First-principles data

Within PET-OMat-S (machine-learned potential), SrZn2P2 [I4/mmm] is found to have an elastic constant C44 of 8.66 GPa, a Poisson's ratio (Hill average) of 0.327, a longitudinal speed of sound in a polycrystal of 4.275 km/s, a transverse speed of sound in a polycrystal of 2.166 km/s and an elastic Debye temperature of 264.8 K.
InAl2PAs2 [I-4m2] was studied in GFN1-xTB (tight binding), where its elastic constant C44 equals 12.87 GPa, its Poisson's ratio (Hill average) equals 0.383, its Vickers hardness (empirical estimate) equals 2.490 GPa, its longitudinal speed of sound in a polycrystal equals 4.564 km/s, its transverse speed of sound in a polycrystal equals 1.991 km/s and its elastic Debye temperature equals 234.5 K.
Within PET-OMAD-S (machine-learned potential), NbZr5C6 [P-3m1, no. 164] is found to have an elastic constant C44 of 177.4 GPa, a Poisson's ratio (Hill average) of 0.229, a longitudinal speed of sound in a polycrystal of 7.899 km/s, a transverse speed of sound in a polycrystal of 4.684 km/s and an elastic Debye temperature of 667.4 K.
Cs6Te2SeS [P3, no. 143] was studied in PET-MAD-S 1.6 (machine-learned potential), where its elastic constant C44 equals 8.49 GPa, its Poisson's ratio (Hill average) equals 0.276, its longitudinal speed of sound in a polycrystal equals 2.317 km/s, its transverse speed of sound in a polycrystal equals 1.289 km/s and its elastic Debye temperature equals 118.3 K.